Simulation summary

the gas-phase dissociative electron attachment e⁻ + CoMe(CO)3 → CoMe(CO)2⁻ + CO; ωB97M-V//ωB97X-D3(BJ) (remark: not checked against measurements; the double hybrid and the other functionals disagree; a ground state's spin is unsure; spin-contaminated); reaction threshold energy from thermochemistry at 0 K: -0.31 eV
gas-phase dissociative electron attachment e⁻ + BMe(NH3) → B(NH3) + CH3⁻; B2GP-PLYP-D3(BJ)//ωB97X-D3(BJ) (remark: not checked against measurements); reaction threshold energy from thermochemistry at 0 K: 3.70 eV